Simulation summary

CoSbAs in P21/c, #14 by DFT-r2SCAN → theoretical density 8.05 g/cm3, E_compound − E_competing phases -11 meV atom⁻¹, cohesive energy 3.59 eV/atom
Fe3Rh in R-3m, #166 by DFT-r2SCAN → E_form -0.10 eV/atom
tetragonal La3Ni2O7 by DFT-r2SCAN → theoretical density 7.19 g/cm3, E_compound − E_competing phases 1 meV atom⁻¹, cohesive energy 6.18 eV/atom, N(E_F) 0.14 per eV per atom
SrCrAs2 in P21/m, #11 by DFT-PBE → E_form -0.60 eV/atom
Fe5Ga3O12 in P1 by DFT-PBE → magnetic moment per atom 0.00 μ_B/atom
Sr2LuTaO6 in R-3, #148 by r²SCAN+rVV10 → theoretical density 7.57 g/cm3, E_compound − E_competing phases 8 meV atom⁻¹, cohesive energy 6.89 eV/atom
Mn2Ni2GeAs in P-4m2, #115 by DFT-r2SCAN → average volume per atom 14.5 Å³ per atom
KNiCoF6 in P4/nmm by r²SCAN+U → E_form -2.41 eV/atom